Computed values

crystal  symmetry  theory  mass density [g/cc]  signed distance to the hull of all other phases (positive above) [meV per atom]  energy of cohesion [eV atom⁻¹]
BP4O7N3  Cc  r2SCAN  2.72  16  5.35